Calculated properties

Compound & Space group & Case & Theory & Remark & Highest Γ-point phonon frequency [cm⁻¹] \\
\hline
fluorite-type cobalt disilicide & Fm$\bar{3}$m & +1.6% biaxial strain in the (001) plane & DFT (LDA) & without LO-TO splitting & 363 \\